crystal  space group  functional  formation energy [eV per atom]
Eu2AlO3N  I4mm, No. 107  DFT-r2SCAN  -2.7